Relaxed structures from a DFT study of interstitial O near the interface of Al2O3 on Ga-terminated GaAs(001)

They can include metastable forms and reference structures, such as a clean host or a free molecule. Learned potentials proposed many of the starting structures, and made any amorphous part.

A periodic cell (Al56As48Ga56H2O96, charge -2), relaxed in r2SCAN:
258
Lattice="11.3358 0 0 0 11.3358 0 -0.0466 0.1965 31.2178" pbc="T T T"
O 2.049 4.324 0.047
Ga 8.063 2.851 0.186
Ga 2.564 8.813 0.242
Ga 5.496 5.296 0.303
Ga 11.285 11.098 0.295
Ga 5.27 0.487 0.493
Ga 2.824 2.958 0.905
As 9.778 4.325 1.359
As 6.798 7.13 1.488
As 1.247 7.154 1.496
As 9.642 9.826 1.55
As 4.067 10.089 1.706
As 1.229 1.369 1.761
As 6.961 1.509 1.856
As 4.286 4.326 2.131
Ga 8.361 5.742 2.86
Ga 11.165 2.965 2.954
Ga 5.553 8.618 3.005
Ga 11.176 8.583 2.957
Ga 2.647 5.841 3.068
Ga 8.499 11.327 3.061
Ga 2.681 0.081 3.205
Ga 5.68 2.889 3.408
As 9.786 7.124 4.403
As 9.803 1.546 4.472
As 1.261 4.342 4.458
As 4.116 7.239 4.483
As 1.257 9.944 4.515
As 6.978 9.993 4.488
As 4.132 1.461 4.635
As 7.109 4.421 4.579
Ga 11.222 0.102 5.872
Ga 2.691 2.947 5.925
Ga 5.56 5.803 5.881
Ga 11.191 5.751 5.874
Ga 8.399 8.544 5.858
Ga 2.714 8.605 5.935
Ga 5.581 0.04 5.968
Ga 8.451 2.937 5.955
As 1.298 1.494 7.349
As 6.999 1.514 7.348
As 4.154 4.367 7.315
As 1.293 7.164 7.328
As 6.979 7.177 7.349
As 9.814 9.997 7.295
As 9.843 4.342 7.382
As 4.144 9.986 7.384
Ga 8.426 0.08 8.727
Ga 5.564 2.937 8.741
Ga 2.743 5.776 8.732
Ga 11.236 8.607 8.742
Ga 2.733 0.087 8.77
Ga 11.238 2.911 8.776
Ga 8.394 5.748 8.761
Ga 5.575 8.586 8.78
As 1.343 4.341 10.142
As 4.167 1.504 10.173
As 9.824 1.476 10.198
As 6.983 4.332 10.204
As 4.144 7.186 10.201
As 9.812 7.187 10.166
As 1.326 10.001 10.215
As 7.019 10.019 10.162
Ga 11.272 5.772 11.532
Ga 5.615 0.09 11.576
Ga 11.26 0.095 11.639
Ga 2.73 2.921 11.556
Ga 8.382 2.868 11.613
Ga 5.58 5.787 11.605
Ga 8.411 8.608 11.595
Ga 2.748 8.594 11.665
As 4.127 4.344 12.95
As 9.879 4.315 12.916
As 1.359 1.537 13.042
As 1.305 7.126 13.047
As 6.966 7.253 13.036
As 4.237 10.038 13.033
As 9.856 9.974 13.049
As 6.974 1.457 13.095
Ga 8.474 5.765 14.236
Ga 2.87 0.168 14.425
Ga 5.476 2.949 14.395
Ga 11.264 2.986 14.435
Ga 2.761 5.703 14.441
Ga 11.29 8.589 14.498
Ga 8.419 11.317 14.493
Ga 5.532 8.611 14.586
As 6.983 4.445 15.57
As 9.863 1.491 15.802
As 9.825 7.039 15.829
As 1.574 9.972 15.774
As 3.992 7.191 15.89
As 4.111 1.649 15.984
As 1.351 4.312 15.962
As 7.078 9.951 16.085
Ga 8.22 2.905 16.888
Ga 0.224 0.195 16.978
Ga 5.614 5.823 17.041
Ga 5.813 0.405 17.213
Ga 0.162 5.975 17.335
Ga 8.205 8.017 17.358
Ga 2.383 2.726 17.62
Ga 2.644 8.584 17.69
O 6.99 1.79 17.879
O 0.901 7.68 17.906
H 5.03 4.764 18.035
O 6.664 7.151 17.958
O 1.288 1.238 18.195
O 8.712 3.706 18.45
O 11.173 10.403 18.424
O 4.315 8.386 18.63
O 4.789 11.238 18.673
Al 11.111 8.701 18.829
O 11.264 5.078 18.934
O 9.432 8.004 18.871
O 2.838 3.885 19.014
O 2.328 9.983 19.22
Al 7.545 2.425 19.502
Al 5.818 7.608 19.557
Al 1.119 11.292 19.57
Al 10.042 3.86 19.678
Al 4.042 9.74 19.784
Al 5.211 0.787 20.099
O 6.399 3.772 20.094
Al 4.376 4.049 20.131
Al 1.391 4.752 20.16
O 4.907 6.04 20.243
O 6.923 0.755 20.307
O 9.147 2.285 20.282
O 1.875 6.611 20.297
O 0.35 3.16 20.36
O 7.35 6.887 20.403
O 6.104 9.305 20.389
Al 8.883 7.682 20.592
O 0.005 8.61 20.601
O 4.354 2.225 20.701
Al 7.263 5.177 20.828
O 10.9 11.275 20.76
O 9.067 4.885 20.866
O 1.856 0.892 21.015
Al 3.454 6.693 21.068
O 3.881 8.431 21.147
O 8.748 9.358 21.131
Al 7.335 10.493 21.204
O 4.284 11.004 21.157
O 3.049 4.653 21.299
Al 9.749 1.122 21.353
Al 0.569 7.072 21.441
Al 10.419 9.805 21.606
Al 0.911 2.223 21.705
O 0.329 5.275 21.674
Al 3.396 1.159 21.823
O 9.921 7.114 22.021
O 8.57 0.243 22.219
Al 5.02 9.251 22.286
Al 10.006 5.239 22.407
O 6.817 5.207 22.547
O 10.772 1.828 22.62
O 6.467 10.318 22.827
O 2.16 2.768 22.855
O 3.527 6.552 22.93
O 6.065 7.857 23.017
Al 2.959 4.527 23.094
O 1.058 7.66 23.055
O 6.693 2.088 23.248
O 9.038 3.828 23.316
Al 5.404 6.179 23.31
O 10.792 9.714 23.325
O 4.009 0.782 23.429
Al 7.25 3.773 23.53
O 4.663 4.376 23.518
O 3.729 9.357 23.622
Al 7.689 0.355 23.772
Al 10.657 7.603 23.851
Al 2.635 7.87 23.909
Al 9.871 2.442 24.02
O 10.642 5.806 24.026
Al 7.177 8.842 24.085
Al 5.354 1.546 24.242
O 1.543 0.665 24.289
O 8.27 10.191 24.542
Al 0.425 10.657 24.495
Al 3.096 10.859 24.474
O 8.841 7.835 24.593
Al 1.603 2.612 24.663
O 2.142 4.439 24.703
O 8.768 1.41 24.864
O 11.203 3.077 24.932
O 1.784 9.637 25.042
O 5.245 6.273 25.054
O 6.447 0.481 25.21
O 6.788 4.169 25.174
Al 4.99 4.412 25.299
O 4.641 2.601 25.403
Al 10.881 4.781 25.402
Al 9.513 9.404 25.486
O 2.342 7.131 25.592
O 11.038 8.165 25.573
O 6.123 8.94 25.598
O 10.634 10.8 25.825
O 4.017 11.373 25.932
O 9.384 5.088 26.306
Al 5.868 7.303 26.325
Al 1.337 8.429 26.302
O 2.055 2.265 26.399
Al 2.321 5.436 26.435
Al 5.668 10.496 26.384
Al 7.791 1.177 26.464
Al 9.029 7.097 26.458
Al 3.74 1.723 26.588
O 7.4 6.521 26.587
Al 7.583 4.613 26.729
O 3.953 4.685 26.679
O 0.566 5.145 26.764
O 8.895 8.892 27.041
O 7.889 2.813 27.092
O 4.704 7.209 27.637
Al 10.554 11.113 27.566
O 6.668 11.489 27.614
O 9.062 0.668 27.802
Al 0.9 2.301 27.802
O 2.118 9.027 27.786
O 10.03 6.918 27.928
O 4.83 9.819 27.852
O 10.694 3.085 27.991
O 6.254 4.84 28.01
O 0.726 0.56 28.053
Al 10.452 5.166 28.091
O 4.406 1.682 28.193
Al 4.49 5.488 28.256
O 2.583 5.691 28.303
Al 3.769 8.493 28.409
Al 9.012 2.709 28.471
O 11.026 9.695 28.468
Al 9.673 8.527 28.731
O 8.815 4.529 28.818
Al 4.844 11.303 28.771
Al 1.444 10.363 28.928
O 1.977 2.947 29.053
Al 7.701 11.42 29.22
O 3.04 11.335 29.293
Al 7.305 5.366 29.361
Al 3.196 1.769 29.514
Al 1.819 4.77 29.59
O 0.125 5.349 29.586
O 7.414 7.058 29.625
O 8.379 9.778 29.621
O 8.259 1.862 29.883
O 4.547 5.432 29.994
O 3.532 8.486 30.089
O 6.011 11.434 30.095
H 10.692 0.835 30.343
O 9.912 7.775 30.462
O 1.175 10.127 30.699
Ga 8.08 8.267 30.842
O 6.947 4.466 30.864
O 3.959 1.997 31.058
Ga 10.878 6.291 31.108

A periodic cell (Al56As48Ga56H2O96), relaxed in r2SCAN:
258
Lattice="11.3358 0 0 0 11.3358 0 -0.0466 0.1965 31.2178" pbc="T T T"
Ga 8.634 8.658 0.141
Ga 8.117 2.787 0.24
Ga 2.566 8.826 0.243
O 1.727 4.065 0.273
Ga 0.114 11.249 0.311
Ga 5.27 0.463 0.502
Ga 5.824 5.49 0.482
Ga 2.856 2.875 1
As 9.806 4.301 1.376
As 1.261 7.153 1.486
As 7.078 7.277 1.564
As 4.106 10.045 1.715
As 9.872 10.041 1.723
As 1.321 1.315 1.926
As 6.957 1.482 1.873
As 4.34 4.406 2.015
Ga 11.21 2.964 2.988
Ga 8.479 5.741 2.951
Ga 5.606 8.61 3.045
Ga 2.681 5.846 3.065
Ga 11.283 8.538 3.052
Ga 8.45 0.049 3.182
Ga 2.779 11.335 3.304
Ga 5.696 2.946 3.372
As 9.842 1.56 4.51
As 1.313 4.344 4.461
As 9.859 7.128 4.469
As 4.156 7.224 4.487
As 7.001 9.976 4.545
As 4.193 1.49 4.636
As 7.138 4.427 4.586
As 1.315 9.916 4.591
Ga 11.255 0.097 5.916
Ga 2.729 2.943 5.947
Ga 11.268 5.746 5.924
Ga 5.592 5.798 5.909
Ga 8.441 8.541 5.918
Ga 5.622 0.072 6.007
Ga 8.475 2.945 5.988
Ga 2.774 8.573 5.993
As 4.186 4.362 7.331
As 9.85 9.997 7.327
As 1.333 1.496 7.362
As 7.039 1.522 7.38
As 9.879 4.347 7.392
As 1.346 7.152 7.373
As 7.006 7.171 7.369
As 4.185 9.998 7.397
Ga 2.76 0.084 8.792
Ga 8.458 0.08 8.761
Ga 5.59 2.937 8.77
Ga 11.265 2.908 8.794
Ga 8.425 5.745 8.784
Ga 2.785 5.76 8.774
Ga 5.606 8.591 8.802
Ga 11.272 8.602 8.775
As 4.19 1.502 10.186
As 9.852 1.478 10.212
As 1.366 4.333 10.157
As 7.008 4.333 10.216
As 4.175 7.189 10.213
As 9.836 7.186 10.179
As 1.353 10.002 10.229
As 7.044 10.019 10.177
Ga 11.292 5.767 11.545
Ga 5.632 0.085 11.591
Ga 2.748 2.914 11.573
Ga 8.4 2.864 11.626
Ga 5.604 5.788 11.621
Ga 8.431 8.604 11.611
Ga 11.282 0.093 11.654
Ga 2.77 8.59 11.679
As 9.89 4.315 12.917
As 4.143 4.344 12.952
As 1.321 7.126 13.048
As 6.981 7.253 13.045
As 4.253 10.034 13.041
As 1.373 1.534 13.05
As 6.988 1.457 13.098
As 9.871 9.975 13.052
Ga 8.483 5.761 14.239
Ga 2.881 0.163 14.428
Ga 5.485 2.946 14.397
Ga 11.269 2.985 14.433
Ga 2.769 5.698 14.442
Ga 11.302 8.587 14.496
Ga 8.427 11.314 14.493
Ga 5.542 8.607 14.596
As 6.988 4.441 15.57
As 9.865 1.491 15.795
As 9.829 7.043 15.819
As 1.578 9.97 15.77
As 3.999 7.181 15.894
As 4.117 1.645 15.981
As 1.349 4.314 15.95
As 7.082 9.954 16.085
Ga 8.218 2.896 16.882
Ga 0.219 0.193 16.964
Ga 5.622 5.813 17.043
Ga 5.81 0.399 17.213
Ga 0.158 5.98 17.317
Ga 8.208 8.021 17.341
Ga 2.378 2.72 17.588
Ga 2.647 8.577 17.667
O 6.985 1.786 17.881
O 6.668 7.154 17.949
O 0.901 7.683 17.894
H 5.04 4.747 18.044
O 1.284 1.24 18.178
O 8.703 3.701 18.447
O 11.16 10.414 18.421
O 4.316 8.397 18.635
O 4.787 11.229 18.681
Al 11.107 8.707 18.807
O 11.25 5.091 18.923
O 9.428 8.013 18.859
O 2.827 3.887 18.979
O 2.312 9.985 19.206
Al 7.543 2.437 19.493
Al 5.824 7.622 19.536
Al 1.114 11.296 19.546
Al 10.03 3.874 19.669
Al 4.012 9.756 19.773
Al 5.213 0.79 20.096
O 6.392 3.784 20.081
Al 4.386 4.05 20.061
Al 1.385 4.753 20.114
O 4.919 6.068 20.217
O 6.923 0.758 20.313
O 9.133 2.306 20.299
O 0.341 3.168 20.335
O 1.871 6.607 20.27
O 7.349 6.908 20.398
O 6.082 9.307 20.435
Al 8.885 7.695 20.579
O -0.015 8.606 20.585
O 4.353 2.233 20.678
Al 7.248 5.197 20.807
O 10.897 11.29 20.769
O 9.056 4.903 20.864
O 1.858 0.886 20.993
Al 3.458 6.71 21.017
O 3.828 8.457 21.149
O 8.742 9.371 21.124
O 3.07 4.654 21.242
Al 7.337 10.508 21.204
O 4.285 11.017 21.173
Al 9.737 1.133 21.353
Al 0.568 7.073 21.407
Al 10.414 9.809 21.59
Al 0.898 2.211 21.659
O 0.326 5.284 21.663
Al 3.39 1.186 21.811
O 9.903 7.129 22.037
O 8.567 0.256 22.232
Al 5.021 9.286 22.231
Al 10.003 5.256 22.396
O 6.775 5.215 22.528
O 10.77 1.854 22.617
O 2.167 2.744 22.805
O 6.471 10.336 22.841
O 3.536 6.554 22.887
Al 2.967 4.486 22.996
O 1.049 7.686 23.015
O 6.041 7.879 23.015
O 6.676 2.11 23.257
O 9.021 3.858 23.326
Al 5.387 6.198 23.287
O 10.757 9.703 23.323
O 3.989 0.843 23.447
Al 7.23 3.795 23.508
O 4.628 4.366 23.554
O 3.728 9.403 23.593
Al 7.665 0.366 23.765
Al 10.645 7.622 23.827
Al 2.648 7.92 23.782
Al 9.852 2.463 24.007
O 10.64 5.824 24.032
Al 7.144 8.875 24.066
O 1.499 0.693 24.277
Al 5.334 1.613 24.264
Al 0.384 10.677 24.473
Al 3.084 10.889 24.452
Al 1.556 2.571 24.609
O 2.067 4.438 24.555
O 8.799 7.831 24.643
O 8.243 10.207 24.573
O 8.762 1.418 24.856
O 11.179 3.094 24.948
O 5.251 6.281 25.043
O 1.762 9.687 25.007
O 6.423 0.516 25.219
O 6.771 4.189 25.162
Al 4.961 4.451 25.331
Al 10.872 4.803 25.409
O 4.643 2.65 25.484
O 2.337 7.183 25.463
Al 9.481 9.395 25.499
O 11.021 8.165 25.575
O 6.109 8.958 25.599
O 10.612 10.785 25.827
O 3.993 11.386 25.932
Al 2.261 5.463 26.004
Al 1.337 8.461 26.225
O 9.395 5.109 26.341
Al 5.848 7.33 26.302
Al 7.795 1.181 26.44
O 2.038 2.3 26.374
Al 5.663 10.523 26.369
Al 8.984 7.098 26.481
Al 3.708 1.718 26.599
O 3.778 4.852 26.65
Al 7.582 4.589 26.69
O 0.648 5.241 26.733
O 7.352 6.495 26.677
O 7.915 2.817 27.077
O 8.872 8.901 27.084
O 4.625 7.219 27.576
Al 10.547 11.089 27.561
O 6.689 11.499 27.619
O 2.101 9.013 27.738
O 9.087 0.701 27.808
Al 0.887 2.282 27.778
O 4.847 9.832 27.844
O 0.721 0.539 28.022
O 10.71 3.144 27.97
O 6.147 4.663 27.951
O 9.946 6.907 27.989
Al 10.442 5.17 28.114
O 4.37 1.68 28.209
Al 4.539 5.517 28.227
Al 9.043 2.669 28.448
Al 3.76 8.535 28.382
O 11.012 9.688 28.502
O 8.783 4.497 28.839
Al 9.649 8.541 28.76
Al 4.852 11.311 28.769
Al 1.44 10.339 28.918
O 1.88 2.83 29.124
O 3.168 5.29 29.212
Al 7.702 11.462 29.231
Al 7.185 5.08 29.341
O 3.043 11.29 29.286
Al 3.163 1.717 29.535
O 0.181 5.378 29.57
O 6.904 6.801 29.639
O 8.436 9.847 29.711
Al 1.763 4.559 29.819
O 8.283 1.86 29.887
O 5.498 6.29 29.91
O 3.463 8.491 30.048
O 6.017 11.448 30.094
H 10.771 0.965 30.395
O 9.803 7.724 30.467
O 1.175 10.152 30.704
O 6.874 4.313 30.899
O 3.945 1.963 31.069
Ga 10.88 6.261 31.132

A periodic cell (Al56As48Ga56H2O96), relaxed in r2SCAN:
258
Lattice="11.3358 0 0 0 11.3358 0 -0.0466 0.1965 31.2178" pbc="T T T"
Ga 8.397 8.746 0.088
Ga 8.08 2.84 0.19
O 1.685 4.077 0.169
Ga 2.571 8.799 0.216
Ga 0.178 5.27 0.282
Ga 5.754 5.543 0.322
Ga 0.08 11.213 0.298
Ga 5.231 0.468 0.496
Ga 2.813 2.87 1.028
As 9.777 4.144 1.539
As 1.295 7.132 1.533
As 6.985 7.284 1.555
As 4.08 10.038 1.709
As 9.831 9.984 1.674
As 6.937 1.508 1.83
As 1.272 1.308 1.932
As 4.328 4.436 1.94
Ga 8.452 5.782 2.932
Ga 11.238 8.506 3.048
Ga 8.43 0.037 3.135
Ga 11.179 2.872 3.133
Ga 2.72 5.858 3.112
Ga 5.575 8.616 3.06
Ga 5.665 2.964 3.324
Ga 2.762 11.338 3.292
As 1.325 4.332 4.482
As 9.836 7.116 4.481
As 4.168 7.224 4.529
As 6.987 9.985 4.533
As 4.182 1.499 4.615
As 9.797 1.48 4.571
As 7.117 4.426 4.555
As 1.295 9.901 4.568
Ga 11.248 0.049 5.947
Ga 11.262 5.732 5.931
Ga 5.6 5.785 5.926
Ga 8.422 8.546 5.919
Ga 5.609 0.081 5.995
Ga 2.731 2.934 5.962
Ga 8.439 2.94 5.985
Ga 2.75 8.572 5.996
As 4.185 4.353 7.341
As 1.325 1.482 7.363
As 7.018 1.52 7.386
As 9.862 4.334 7.385
As 1.331 7.148 7.378
As 7.004 7.169 7.375
As 4.173 10.001 7.387
As 9.836 9.972 7.35
Ga 2.755 0.079 8.797
Ga 8.447 0.078 8.764
Ga 5.581 2.932 8.787
Ga 11.254 2.899 8.79
Ga 8.423 5.74 8.789
Ga 2.778 5.757 8.776
Ga 5.593 8.592 8.798
Ga 11.261 8.585 8.795
As 4.181 1.496 10.194
As 9.845 1.474 10.212
As 1.356 4.327 10.152
As 7.005 4.331 10.22
As 4.167 7.188 10.211
As 9.828 7.173 10.193
As 1.347 9.996 10.232
As 7.033 10.016 10.176
Ga 5.627 0.081 11.597
Ga 2.739 2.912 11.573
Ga 8.397 2.862 11.631
Ga 5.599 5.789 11.622
Ga 11.29 5.758 11.552
Ga 8.423 8.602 11.614
Ga 11.277 0.091 11.657
Ga 2.766 8.588 11.684
As 4.138 4.344 12.948
As 9.887 4.311 12.922
As 6.975 7.254 13.047
As 4.248 10.031 13.044
As 1.367 1.534 13.051
As 6.985 1.455 13.099
As 1.319 7.123 13.05
As 9.865 9.973 13.051
Ga 8.482 5.763 14.238
Ga 2.879 0.165 14.43
Ga 5.481 2.948 14.395
Ga 11.268 2.983 14.439
Ga 2.77 5.697 14.444
Ga 11.3 8.588 14.496
Ga 8.425 11.314 14.496
Ga 5.537 8.607 14.603
As 6.985 4.444 15.564
As 9.864 1.491 15.795
As 9.828 7.044 15.816
As 1.577 9.972 15.768
As 3.995 7.181 15.897
As 4.115 1.649 15.979
As 1.351 4.316 15.95
As 7.08 9.956 16.086
Ga 8.221 2.904 16.878
Ga 0.222 0.199 16.964
Ga 5.621 5.815 17.042
Ga 5.813 0.408 17.213
Ga 0.162 5.987 17.314
Ga 8.209 8.024 17.341
Ga 2.38 2.728 17.595
Ga 2.646 8.585 17.674
O 6.988 1.795 17.872
O 6.669 7.155 17.943
O 0.899 7.691 17.889
H 5.041 4.743 18.038
O 1.289 1.246 18.175
O 8.708 3.715 18.437
O 11.164 10.422 18.418
O 4.321 8.408 18.622
O 4.785 11.244 18.676
Al 11.107 8.716 18.804
O 11.258 5.097 18.916
O 9.43 8.021 18.854
O 2.832 3.895 18.983
O 2.318 9.992 19.2
Al 7.546 2.443 19.489
Al 5.827 7.63 19.532
Al 1.12 11.304 19.547
Al 10.037 3.881 19.66
Al 4.023 9.764 19.765
Al 5.213 0.8 20.095
O 6.4 3.792 20.076
Al 4.397 4.061 20.066
Al 1.395 4.76 20.112
O 4.924 6.075 20.205
O 6.924 0.77 20.3
O 9.143 2.312 20.282
O 0.349 3.175 20.328
O 1.886 6.613 20.26
O 7.355 6.915 20.391
O 6.088 9.321 20.409
Al 8.89 7.701 20.576
O -0.008 8.617 20.579
O 4.359 2.244 20.679
Al 7.26 5.203 20.805
O 10.905 11.299 20.764
O 9.068 4.91 20.854
O 1.865 0.896 20.989
Al 3.469 6.712 21.021
O 3.84 8.462 21.138
O 8.747 9.377 21.122
Al 7.34 10.518 21.191
O 4.286 11.025 21.169
Al 9.748 1.146 21.345
O 3.088 4.665 21.253
Al 0.582 7.082 21.395
O 0.34 5.292 21.648
Al 10.419 9.82 21.587
Al 0.908 2.223 21.656
Al 3.395 1.198 21.814
O 9.918 7.131 22.023
O 8.569 0.271 22.212
Al 5.017 9.302 22.226
Al 10.02 5.257 22.389
O 6.789 5.228 22.523
O 10.778 1.867 22.61
O 2.179 2.753 22.804
O 6.464 10.353 22.818
O 3.55 6.563 22.892
Al 2.995 4.497 23.012
O 1.063 7.699 23.002
O 6.042 7.895 22.994
O 6.687 2.132 23.258
O 9.037 3.87 23.312
Al 5.406 6.211 23.291
O 10.765 9.716 23.32
O 3.998 0.857 23.448
Al 7.248 3.818 23.518
O 4.654 4.383 23.575
O 3.725 9.415 23.587
Al 7.671 0.389 23.747
Al 10.656 7.622 23.8
Al 2.655 7.925 23.788
Al 9.864 2.479 24.005
O 10.678 5.825 24.018
Al 7.141 8.891 24.042
O 1.509 0.691 24.268
Al 5.345 1.629 24.264
O 8.248 10.218 24.523
Al 0.395 10.678 24.481
Al 3.087 10.897 24.453
Al 1.57 2.575 24.605
O 2.091 4.437 24.572
O 8.811 7.839 24.592
O 8.772 1.428 24.844
O 11.197 3.1 24.943
O 5.302 6.307 25.043
O 1.768 9.685 25.022
O 6.438 0.523 25.206
O 6.818 4.226 25.171
Al 5.014 4.475 25.359
Al 10.926 4.815 25.408
Al 9.482 9.411 25.44
O 4.678 2.663 25.497
O 2.343 7.177 25.463
O 11.013 8.162 25.545
O 6.115 8.982 25.579
O 10.611 10.78 25.825
O 3.998 11.406 25.928
Al 2.321 5.457 26.033
Al 1.323 8.44 26.224
O 9.431 5.15 26.299
Al 5.88 7.354 26.307
Al 7.794 1.208 26.431
O 2.034 2.283 26.371
Al 9.063 7.1 26.411
Al 5.654 10.538 26.352
Al 3.717 1.743 26.598
Al 7.626 4.63 26.721
O 3.844 4.865 26.667
O 7.412 6.571 26.708
O 0.696 5.227 26.751
O 8.845 8.93 27.016
O 7.935 2.84 27.055
O 6.615 0.222 27.618
O 4.64 7.243 27.562
Al 10.477 11.042 27.57
Al 0.846 2.221 27.743
O 9.026 0.669 27.788
O 2.062 8.989 27.753
O 4.835 9.834 27.827
O 6.266 4.752 27.946
O 10.094 6.975 27.894
O 0.673 0.485 28.011
O 10.704 3.125 27.951
Al 10.474 5.24 28.126
O 4.332 1.685 28.223
Al 4.655 5.559 28.32
Al 9.023 2.788 28.443
Al 3.752 8.535 28.371
O 10.911 9.664 28.564
Al 9.481 8.518 28.678
Al 4.855 11.322 28.734
O 8.809 4.606 28.776
Al 1.378 10.301 28.911
O 1.842 2.753 29.107
O 3.184 5.249 29.149
Al 7.673 0.22 29.199
O 3.022 11.244 29.276
Al 7.274 5.468 29.353
Al 3.125 1.655 29.534
Al 1.798 4.479 29.645
O 0.209 5.284 29.591
O 8.038 7.259 29.585
O 8.356 9.967 29.715
O 5.63 6.209 29.795
O 8.273 1.934 29.855
O 3.477 8.437 30.045
O 5.98 11.508 30.088
O 9.333 7.579 30.34
H 10.767 0.957 30.391
O 1.158 10.116 30.709
O 7.107 4.546 30.917
O 3.861 1.96 31.084
